{"formula": "orthorhombic Cu2SeSiTe2", "sg": "Cmc2_1", "xc": "r²SCAN", "lattice thermal conductivity along a at 300 K by the Boltzmann equation in r2SCAN [W/(m K)]": 4.93, "lattice thermal conductivity along b at 300 K by the Boltzmann equation in r2SCAN [W/(m K)]": 4.82, "lattice thermal conductivity along c at 300 K by the Boltzmann equation in r2SCAN [W/(m K)]": 5.17, "free path beyond which half of the heat is carried at 300 K by the Boltzmann equation in r2SCAN [nm]": 119.1, "mean lattice thermal conductivity with one isotope of each element at 300 K by the Boltzmann equation in r2SCAN [W/(m K)]": 5.06, "share of the heat-carrying phonons' scattering that is by four-phonon collisions at 300 K by the Boltzmann equation in r2SCAN [%]": 12.8}
{"formula": "Co3Ge2", "sg": "Pmma", "xc": "r²SCAN", "energy of formation [eV per atom]": 0.0}
{"formula": "orthorhombic CuPtS3Sb", "sg": "P2_12_12_1", "case": "temperature: 300", "xc": "HSE", "lattice thermal conductivity in its best direction at 300 K by the Boltzmann equation in HSE06 [W/(m K)]": 5.54, "mean lattice thermal conductivity with one isotope of each element at 300 K by the Boltzmann equation in HSE06 [W/(m K)]": 3.73, "share of the heat-carrying phonons' scattering that is by four-phonon collisions at 300 K by the Boltzmann equation in HSE06 [%]": 8.0, "free path beyond which half of the heat is carried at 300 K by the Boltzmann equation in HSE06 [nm]": 69.9, "lattice thermal conductivity along a at 300 K by the Boltzmann equation in HSE06 [W/(m K)]": 2.66, "lattice thermal conductivity along b at 300 K by the Boltzmann equation in HSE06 [W/(m K)]": 5.54}
{"formula": "YHfNi", "sg": "P4/nmm", "xc": "r2SCAN+rVV10, for the best-conducting or the mean polarisation", "remark": "above a zero of ε1 at 0.88 eV that is too damped to count", "energy of the lowest plasmon for the best-conducting or the mean polarisation [eV]": 13.63}
{"formula": "orthorhombic ordered ScIn1.5Al0.5", "sg": "Cmmm", "xc": "r²SCAN", "width of the hyperbolic range of photon energy [eV]": 0.00, "chroma C*": 1, "lightness L*": 80.9, "redness a*": 0.00, "yellowness b*": 1, "least plasma energy over polarisations [eV]": 3.72}
{"formula": "orthorhombic Sc2AlB2 (scandium aluminum boride)", "sg": "Cmmm", "case": "(061) surface", "xc": "r²SCAN", "surface energy [J/m²]": 1.8}
{"formula": "Ca3Ni2Sn7", "sg": "Cmmm", "xc": "GGA-PBEsol", "density [g/cm³]": 6.28, "states at Fermi level [per eV per atom]": 0.51}
{"formula": "tetragonal Fe6IrSi (iron iridium silicide)", "sg": "P4/mmm", "xc": "r²SCAN", "largest atomic moment [μB]": 2.82, "magnetisation [T]": 2.01, "size of the spin polarisation at Fermi level [%]": 46, "lead of parallel spins over the best other order [meV per magnetic atom]": 59}
{"formula": "orthorhombic Ga2MgN4Si", "sg": "Pmn2_1", "xc": "HSE", "calculated band gap [eV]": 4.5}
{"formula": "SrMgCoN2", "sg": "C2/m", "case": "temperature: 600", "xc": "r²SCAN", "share of the heat-carrying phonons' scattering that is by four-phonon collisions at 600 K by the Boltzmann equation in r2SCAN [%]": 9.9, "free path beyond which half of the heat is carried at 600 K by the Boltzmann equation in r2SCAN [nm]": 22.7}
{"formula": "A15 AuZr3", "xc": "the bands' velocities (r2SCAN, with PBEsol's spin-orbit correction)", "plasma energy in r2SCAN [eV]": 3.55}
{"formula": "TiV6Mo3", "sg": "P21/m", "xc": "r²SCAN", "net moment [μB per atom]": 0.0}